With r2SCAN, we obtain for Pt migration by the vacancy mechanism in ZrC (Fm-3m) (on C's site, paired with a vacancy of C) (remark: not checked against measurements) a solute-vacancy binding energy (positive if they attract) of 0.21 eV. Calculations on indium diffusing by the vacancy mechanism in TiRu (Pm3̄m) (substitutional on the Ti site, paired with V_Ti) with RPBE on r2SCAN geometries (remark: not checked against measurements) yield a solute-vacancy binding energy (positive if they attract) of -0.09 eV. Calculations on yttrium diffusing by the vacancy mechanism in tantalum diboride (P6/mmm) (substitutional on the Ta site, paired with V_Ta) with r2SCAN (remark: not checked against measurements; the ideal crystal is unstable in this method) yield a solute-vacancy binding energy (positive if they attract) of 0.01 eV. With optB86b-vdW on r2SCAN geometries, we obtain for potassium diffusing by the vacancy mechanism in dititanium nitride (P4₂/mnm) (substitutional on the Ti site, paired with V_Ti) (remark: not checked against measurements; the host rearranges differently round the pair and the lone vacancy) a solute-vacancy binding energy (positive if they attract) of 1.58 eV. Calculations on Mo migration by the vacancy mechanism in Pd2Si (P-62m) (on Pd's site, paired with a vacancy of Pd) with RPBE on r2SCAN geometries (remark: not checked against measurements) yield a solute-vacancy binding energy (positive if they attract) of 0.14 eV. Calculations on Ga migration by the vacancy mechanism in RhSi (Pnma) (on Si's site, paired with a vacancy of Si, axes b < a < c) with optB86b-vdW on r2SCAN geometries (remark: not checked against measurements) yield a solute-vacancy binding energy (positive if they attract) of 0.09 eV. With r2SCAN, we obtain for bismuth diffusing by the vacancy mechanism in titanium(IV) carbide (Fm3̄m) (substitutional on the C site, paired with V_C) (remark: not checked against measurements) a solute-vacancy binding energy (positive if they attract) of 0.16 eV. With optB86b-vdW on r2SCAN geometries, we obtain for calcium diffusing by the vacancy mechanism in vanadium aluminium carbide (P6₃/mmc) (substitutional on the Al site, paired with V_Al) (remark: not checked against measurements) a solute-vacancy binding energy (positive if they attract) of 0.08 eV. With PBEsol on r2SCAN geometries, we obtain for ruthenium diffusing by the vacancy mechanism in titanium disilicide (Cmcm) (on the Ti site, paired with a V_Ti, axes a < c < b) (remark: not checked against measurements) a solute-vacancy binding energy (positive if they attract) of 0.13 eV. Calculations on chromium diffusing by the vacancy mechanism in nickel monoaluminide (Pm3̄m) (substitutional on the Ni site, paired with V_Ni) with r2SCAN (remark: not checked against measurements) yield a solute-vacancy binding energy (positive if they attract) of 0.10 eV. Calculations on tantalum diffusing by the vacancy mechanism in divanadium nitride (P3̄1m) (on the V sublattice, in a pair with one V vacancy) with optB86b-vdW on r2SCAN geometries (remark: not checked against measurements) yield a solute-vacancy binding energy (positive if they attract) of 0.21 eV. Calculations on indium diffusing by the vacancy mechanism in vanadium(III) nitride (P6̄m2) (from substitutional In on the N sublattice plus an N vacancy, the most stable pair having In on an V site) with RPBE on r2SCAN geometries (remark: not checked against measurements; a structure wasn't relaxed in its final electronic state; the host rearranges differently round the pair and the lone vacancy) yield a solute-vacancy binding energy (positive if they attract) of 1.16 eV. Calculations on silver diffusing by the vacancy mechanism in niobium(III) nitride (P6̄m2) (substitutional on the Nb site, paired with V_Nb) with r2SCAN (remark: not checked against measurements) yield a solute-vacancy binding energy (positive if they attract) of 0.50 eV. Calculations on Pt migration by the vacancy mechanism in TiSi (Pnma) (on Ti's site, paired with a vacancy of Ti, axes b < c < a) with r2SCAN (remark: not checked against measurements) yield a solute-vacancy binding energy (positive if they attract) of 0.58 eV. With PBEsol on r2SCAN geometries, we obtain for sodium diffusing by the vacancy mechanism in dinickel silicide (Pnma) (Ni-substitutional, in a pair with V_Ni, axes chosen so that c > a > b) (remark: not checked against measurements) a solute-vacancy binding energy (positive if they attract) of 0.32 eV. With optB86b-vdW on r2SCAN geometries, we obtain for beryllium diffusing by the vacancy mechanism in tantalum(III) nitride (P6̄m2) (substitutional on the Ta site, paired with V_Ta) (remark: not checked against measurements; a structure wasn't relaxed in its final electronic state) a solute-vacancy binding energy (positive if they attract) of 1.33 eV.